Q: What does PET-OMat-S+D3(BJ) (machine-learned potential) give for In8Te3Se3S2 in P3m1?
A: The shear modulus (Hill average) is 13.34 GPa, the Young's modulus (Hill average) is 34.51 GPa, the elastic constant C11 is 58.05 GPa, the elastic constant C12 is 21.75 GPa, the elastic constant C13 is 14.25 GPa and the elastic constant C33 is 40.41 GPa.

Q: What does DFT-PBEsol give for delta-niobium mononitride?
A: The density of states within about 0.2 eV of the Fermi level is 0.442 states/eV per atom, the mean Fermi velocity is 8.882 10⁵ m/s and the energy relative to the WC type structure is 178.2 meV/atom.

Q: What does DFT (LDA) give for monoclinic FeCo3 in C2/m?
A: The net magnetic moment is 1.81 μB per atom.

Q: What does DFT (LDA) give for rhombohedral perovskite AlBiO3 ((0001) in-plane biaxial strain of -1.5%) (remark: doubtful)?
A: The hole mass (harmonic mean over directions) is 2.014 m_e.

Q: What does MACE-MPA-0 (machine-learned potential) give for thiospinel Co2FeS4?
A: The bulk modulus is 152 GPa.

Q: What does DFT (LDA) give for W3SiC4 in P-43m (remark: doubtful: it includes the strain energy of another functional's geometry)?
A: The formation energy is 0.48 eV per atom.

Task: estimate the rev-vdW-DF2 result for In3GaTe2Se2 in P3m1 (+0.8% biaxial strain in the (0001) plane).
Answer: volume 32.2 Å³ per atom

Task: estimate the DFT-PBEsol result for rhombohedral Al2Ga3InP6 in R3 (-0.5% uniaxial deformation along [1-100]).
Answer: mean electron effective mass 0.14 electron masses

Task: estimate the DFT-PBE result for tetragonal TaKO2S in P4/mmm (P = 5 GPa).
Answer: volume 15.6 Å³ per atom

Task: estimate the DFT-PBEsol result for triclinic MnCuO2 in P-1 (P = 5 GPa).
Answer: net magnetic moment 0.00 μB per atom

Task: estimate the rSCAN result for rutile germania in P42/mnm.
Answer: hole mass (harmonic mean over directions) 1.314 m_e

Q: What does DFT-PBEsol give for hexagonal CoIrGe in P63/mmc (P = 6 GPa)?
A: The volume is 12.3 Å³ per atom.